Relaxed structures from a DFT study of N on O's site next to Si on Zr's site in ZrO2 (P21/c); at a 3-fold site of O

They can include metastable forms, forms that only their symmetry keeps from distorting, and reference structures, such as a clean host or a free molecule. Many lattices were held, and may come from another functional. Learned potentials proposed many of the starting structures, and made any amorphous part.

A supercell with the defect (1 N, 47 O, 1 Si and 23 Zr atoms, charge +2, net moment 1 μB), relaxed in r2SCAN:
72
Lattice="-6.0151 5.2249 5.2704 -6.0151 -5.2249 5.2704 3.43 0 10.5114" pbc="T T T"
O -3.492 0.891 3.473
Zr -1.757 -0.199 3.75
Zr -4.635 -2.778 4.14
Zr -4.694 2.383 4.154
O -2.93 -1.715 4.466
O -1.092 1.268 5.136
O -5.969 4 5.276
O -5.769 -1.229 5.392
O -0.623 -1.286 5.453
O -3.894 -3.523 6.024
O -3.955 1.727 6.062
Zr -2.203 -2.419 6.366
Zr -2.202 2.771 6.357
Zr -7.232 2.861 6.502
Zr -5.079 0.197 6.822
Zr 0.106 0.179 6.795
O -3.328 -0.904 7.126
O -6.674 -3.887 7.759
O -1.471 1.211 7.762
O -6.645 1.34 7.812
O -6.225 -1.348 8.02
O -6.165 3.899 8.045
O -1.048 -1.718 8.219
O -4.317 -4.299 8.634
O -9.501 0.927 8.625
O -4.299 0.893 8.709
O 0.831 0.812 8.76
Zr 2.656 -0.072 8.884
Zr -7.807 -0.221 8.999
Zr -2.603 -0.253 9.055
Zr -5.554 -2.849 9.412
Zr -5.526 2.357 9.457
O -9.014 -1.705 9.736
O -3.883 -1.707 9.761
O -3.898 3.569 9.818
O -7.117 1.243 10.395
O -1.956 1.349 10.384
O -6.663 -1.32 10.636
O -1.653 -1.106 10.765
O -4.712 -3.628 11.3
O -4.755 1.645 11.31
O 0.366 1.777 11.346
Zr -3.067 -2.317 11.614
Zr -3.06 2.802 11.63
Zr -5.982 0.152 11.982
Zr -11.116 0.252 12.048
Zr -0.805 0.249 12.064
O 0.935 -0.857 12.346
O -9.462 -0.954 12.365
O -4.3 -0.922 12.418
O -4.315 4.161 12.572
O -2.389 -3.91 12.932
O -7.576 1.225 12.972
O -2.416 1.346 13.056
O -1.846 3.908 13.209
O -7.121 -1.43 13.257
O -1.956 -1.328 13.321
O -5.39 0.946 13.932
Zr -8.69 -0.283 14.226
Zr -3.521 -0.19 14.289
Si -6.66 2.038 14.281
Zr -6.394 -2.852 14.683
O -4.701 -1.695 14.988
O -7.744 1.358 15.44
O -2.791 -3.879 15.623
N -5.515 2.702 15.551
O -2.877 1.312 15.68
O -7.543 -1.237 15.88
O -5.593 1.869 16.636
Zr -3.903 -2.381 16.874
Zr -6.816 0.168 17.243
O -5.08 -0.807 17.55

A supercell with the defect (1 N, 47 O, 1 Si and 23 Zr atoms, charge +2, net moment 1 μB), relaxed in HSE06:
72
Lattice="-6.0151 5.2249 5.2704 -6.0151 -5.2249 5.2704 3.43 0 10.5114" pbc="T T T"
O -3.48 0.915 3.45
Zr -1.763 -0.198 3.748
Zr -4.624 -2.777 4.145
Zr -4.689 2.383 4.156
O -2.942 -1.69 4.492
O -1.081 1.275 5.122
O -5.995 4.008 5.276
O -5.783 -1.227 5.402
O -0.634 -1.282 5.461
O -3.881 -3.535 6.011
O -3.94 1.708 6.042
Zr -2.204 -2.415 6.372
Zr -2.206 2.774 6.352
Zr -7.241 2.865 6.499
Zr -5.075 0.202 6.824
Zr 0.119 0.196 6.781
O -3.338 -0.918 7.146
O -6.662 -3.886 7.748
O -1.458 1.203 7.754
O -6.635 1.343 7.802
O -6.237 -1.343 8.024
O -6.184 3.901 8.048
O -1.067 -1.733 8.234
O -4.31 -4.288 8.618
O -9.492 0.943 8.612
O 0.852 0.844 8.723
O -4.293 0.908 8.692
Zr 2.663 -0.057 8.869
Zr -7.813 -0.221 8.999
Zr -2.609 -0.251 9.054
Zr -5.548 -2.844 9.405
Zr -5.524 2.359 9.455
O -9.028 -1.683 9.759
O -3.894 -1.688 9.776
O -3.905 3.576 9.825
O -7.104 1.248 10.386
O -1.946 1.355 10.376
O -6.674 -1.317 10.639
O -1.677 -1.093 10.778
O -4.707 -3.623 11.276
O -4.748 1.636 11.292
O 0.383 1.747 11.316
Zr -3.076 -2.306 11.617
Zr -3.066 2.804 11.625
Zr -5.977 0.154 11.978
Zr -11.111 0.258 12.049
Zr -0.805 0.252 12.067
O -9.477 -0.97 12.381
O -4.309 -0.932 12.434
O 0.915 -0.88 12.368
O -4.308 4.175 12.562
O -2.377 -3.909 12.92
O -7.57 1.215 12.96
O -2.406 1.349 13.05
O -1.855 3.913 13.213
O -7.136 -1.437 13.26
O -1.969 -1.328 13.332
O -5.386 0.948 13.908
Zr -8.694 -0.29 14.219
Zr -3.522 -0.193 14.289
Si -6.661 2.023 14.278
Zr -6.39 -2.855 14.683
O -4.715 -1.67 15.01
O -7.734 1.336 15.433
O -2.774 -3.872 15.611
N -5.517 2.675 15.561
O -2.861 1.315 15.672
O -7.554 -1.244 15.885
O -5.573 1.834 16.617
Zr -3.907 -2.378 16.869
Zr -6.817 0.154 17.248
O -5.1 -0.837 17.579

A supercell with the defect (1 N, 47 O, 1 Si and 23 Zr atoms, charge +2, net moment 1 μB), relaxed in PBEsol:
72
Lattice="-6.0151 5.2249 5.2704 -6.0151 -5.2249 5.2704 3.43 0 10.5114" pbc="T T T"
O -3.485 0.896 3.467
Zr -1.754 -0.207 3.751
Zr -4.635 -2.785 4.141
Zr -4.695 2.376 4.154
O -2.937 -1.709 4.473
O -1.091 1.269 5.135
O -5.971 4.005 5.273
O -0.626 -1.282 5.449
O -5.772 -1.228 5.394
O -3.89 -3.522 6.022
O -3.949 1.725 6.057
Zr -2.202 -2.41 6.365
Zr -2.202 2.783 6.355
Zr -7.226 2.87 6.5
Zr -5.081 0.206 6.821
Zr 0.103 0.194 6.79
O -3.333 -0.903 7.128
O -6.671 -3.886 7.759
O -1.47 1.218 7.764
O -6.643 1.342 7.811
O -6.229 -1.347 8.018
O -6.164 3.901 8.046
O -1.056 -1.708 8.216
O -4.315 -4.3 8.633
O -9.499 0.928 8.622
O 0.84 0.825 8.744
O -4.3 0.89 8.707
Zr 2.662 -0.068 8.875
Zr -7.806 -0.227 8.997
Zr -2.603 -0.26 9.054
Zr -5.558 -2.854 9.409
Zr -5.528 2.349 9.454
O -9.02 -1.7 9.741
O -3.886 -1.705 9.763
O -3.895 3.559 9.811
O -7.116 1.244 10.392
O -1.953 1.342 10.386
O -6.666 -1.316 10.633
O -1.653 -1.11 10.766
O -4.715 -3.618 11.293
O -4.756 1.649 11.308
O 0.376 1.764 11.334
Zr -3.073 -2.308 11.617
Zr -3.06 2.807 11.627
Zr -5.985 0.161 11.981
Zr -11.116 0.259 12.049
Zr -0.806 0.255 12.065
O -9.465 -0.953 12.367
O -4.303 -0.918 12.42
O 0.927 -0.868 12.358
O -4.312 4.175 12.556
O -2.386 -3.905 12.935
O -7.578 1.226 12.969
O -2.411 1.347 13.055
O -1.851 3.907 13.207
O -7.123 -1.428 13.256
O -1.961 -1.329 13.323
O -5.38 0.94 13.926
Zr -8.687 -0.292 14.226
Zr -3.517 -0.198 14.29
Si -6.657 2.038 14.288
Zr -6.396 -2.859 14.683
O -4.705 -1.691 14.994
O -7.744 1.339 15.453
O -2.787 -3.877 15.624
N -5.511 2.691 15.57
O -2.87 1.311 15.682
O -7.545 -1.247 15.88
O -5.583 1.853 16.636
Zr -3.899 -2.374 16.873
Zr -6.824 0.165 17.247
O -5.09 -0.818 17.559

A supercell with the defect (1 N, 47 O, 1 Si and 23 Zr atoms, charge +2, net moment 1 μB), relaxed in RPBE:
72
Lattice="-6.0151 5.2249 5.2704 -6.0151 -5.2249 5.2704 3.43 0 10.5114" pbc="T T T"
O -3.509 0.857 3.503
Zr -1.753 -0.203 3.752
Zr -4.64 -2.786 4.14
Zr -4.694 2.377 4.152
O -2.91 -1.748 4.434
O -1.102 1.263 5.144
O -5.953 3.998 5.27
O -0.613 -1.285 5.448
O -5.754 -1.227 5.385
O -3.908 -3.501 6.045
O -3.973 1.755 6.086
Zr -2.199 -2.415 6.364
Zr -2.198 2.772 6.358
Zr -7.222 2.866 6.502
Zr -5.082 0.203 6.82
Zr 0.102 0.173 6.805
O -3.315 -0.881 7.099
O -6.683 -3.883 7.769
O -1.477 1.221 7.766
O -6.656 1.343 7.819
O -6.214 -1.35 8.016
O -6.144 3.9 8.044
O -1.033 -1.701 8.208
O -4.32 -4.308 8.649
O -9.518 0.898 8.65
O -4.305 0.881 8.723
O 0.806 0.77 8.804
Zr 2.65 -0.082 8.891
Zr -7.803 -0.226 8.999
Zr -2.598 -0.254 9.053
Zr -5.557 -2.855 9.416
Zr -5.528 2.353 9.459
O -8.997 -1.732 9.706
O -3.874 -1.719 9.744
O -3.891 3.562 9.807
O -7.128 1.238 10.399
O -1.965 1.342 10.387
O -6.651 -1.319 10.634
O -1.634 -1.114 10.754
O -4.715 -3.629 11.32
O -4.761 1.653 11.325
O 0.345 1.811 11.381
Zr -3.06 -2.32 11.611
Zr -3.054 2.803 11.632
Zr -5.983 0.154 11.985
Zr -11.119 0.254 12.049
Zr -0.802 0.245 12.064
O -9.447 -0.934 12.343
O 0.961 -0.822 12.322
O -4.293 -0.918 12.403
O -4.318 4.152 12.575
O -2.403 -3.911 12.941
O -7.582 1.232 12.976
O -2.425 1.343 13.059
O -1.838 3.9 13.203
O -7.109 -1.43 13.256
O -1.942 -1.333 13.311
O -5.385 0.935 13.952
Zr -8.686 -0.283 14.226
Zr -3.517 -0.195 14.288
Si -6.653 2.048 14.292
Zr -6.395 -2.856 14.686
O -4.686 -1.721 14.965
O -7.755 1.359 15.454
O -2.807 -3.883 15.634
N -5.508 2.721 15.562
O -2.892 1.309 15.685
O -7.532 -1.237 15.875
O -5.62 1.915 16.673
Zr -3.9 -2.379 16.876
Zr -6.818 0.168 17.245
O -5.058 -0.771 17.517
